Simulation summary

Rh2O3(II)-type In2O3, biaxially strained by +1.5% in the (001) plane, cell otherwise fixed | PBE | strain energy E_s: 5.739 meV/atom | average in-plane normal stress (+ tensile, − compressive): 5.044 GPa
orthorhombic ordered W0.75Mo0.25C (space group Imm2), uniaxial strain ∥ [100]: +0.75% | MACE-MPA-0 (machine-learned potential) | strain energy E_s: 1.075 meV/atom | longitudinal stress in uniaxial tension (+) or compression (−): 4.446 GPa
rhombohedral Mo2N (space group R-3m), -1.5% (0001) biaxial strain | PET-OMat-S (machine-learned potential) | strain energy E_s: 6.783 meV/atom | average in-plane normal stress (+ tensile, − compressive): -5.910 GPa
ordered WS1.5Se0.5, nanosheet, uniaxially strained by +1% along a shortest lattice vector | PET-OMAD-S (machine-learned potential) | strain energy E_s: 1.242 meV/atom | 2D uniaxial stress σ (positive in tension): 1.308 N/m